Simulation summary

## rutile vanadium dioxide
DFT (PBEsol) results
DOS near EF (about ±0.2 eV): 0.507 states/eV per atom
spin polarization P close to the Fermi level: 82.62 %
largest local spin magnetic moment μ_spin: 1.016 Bohr magnetons

## WC-type niobium nitride, (112̄0)-oriented surface, 8.8 Å thick film
PW91 results
DOS near EF (about ±0.2 eV): 0.530 states/eV per atom

## Y₂GaSn₂As (Amm2)
DFT (PBEsol) results
DOS near EF (about ±0.2 eV): 0.421 states/eV per atom

## LuOs2Si2 (I4/mmm), (100) surface, 4.1 Å film
r2SCAN+rVV10 results
DOS near EF (about ±0.2 eV): 0.907 states/eV per atom

## orthorhombic chromium monoboride, (001)-oriented surface, 7.2 Å thick film
DFT (PBEsol) results
DOS near EF (about ±0.2 eV): 0.839 states/eV per atom
spin polarization P close to the Fermi level: 14.79 %
largest local spin magnetic moment μ_spin: 1.293 Bohr magnetons

## Ti2VC3 (Immm), (001) surface, 13.5 Å film
DFT (PBEsol) results
DOS near EF (about ±0.2 eV): 0.371 states/eV per atom

## NbMoCr₂N₂ (P4mm), (110)-oriented surface, 4.2 Å thick film
DFT (PBEsol) results
remark: doubtful
DOS near EF (about ±0.2 eV): 0.995 states/eV per atom

## In₂Bi (P6̄m2), (112̄0)-oriented surface, 10.9 Å thick film
DFT (PBEsol) results
DOS near EF (about ±0.2 eV): 0.476 states/eV per atom

## MnCoP (Pnma), (010) surface, 3.4 Å film
DFT (PBE) results
DOS near EF (about ±0.2 eV): 0.843 states/eV per atom
spin polarization P close to the Fermi level: -17.61 %
largest local spin magnetic moment μ_spin: 2.927 Bohr magnetons

## PtNiGe₂ (Pmn2₁), (010)-oriented surface, 11.2 Å thick film
DFT (PBE) results
DOS near EF (about ±0.2 eV): 0.377 states/eV per atom

## fluorite-type Al2Cu (Fm-3m), (110) surface, 10.1 Å film
rev-vdW-DF2 results
DOS near EF (about ±0.2 eV): 0.337 states/eV per atom

## PdNiSi₂ (Pmn2₁), (100)-oriented surface, 8.5 Å thick film
r2SCAN meta-GGA results
DOS near EF (about ±0.2 eV): 0.375 states/eV per atom

## ZrTiN (Pmn21)
r2SCAN meta-GGA results
DOS near EF (about ±0.2 eV): 0.457 states/eV per atom

## Ni₂Cu (I4/mmm), (100)-oriented surface, 4.9 Å thick film
DFT (PBE) results
DOS near EF (about ±0.2 eV): 1.568 states/eV per atom
spin polarization P close to the Fermi level: -77.91 %
largest local spin magnetic moment μ_spin: 0.665 Bohr magnetons

## rock-salt titanium carbide (Fm3̄m), (110)-oriented surface, 9.2 Å thick film
DFT-LDA results
DOS near EF (about ±0.2 eV): 0.398 states/eV per atom

## HfVN2 (P-6m2), (11-20) surface, 8.9 Å film
r2SCAN meta-GGA results
DOS near EF (about ±0.2 eV): 0.524 states/eV per atom
spin polarization P close to the Fermi level: 30.36 %
largest local spin magnetic moment μ_spin: 1.274 Bohr magnetons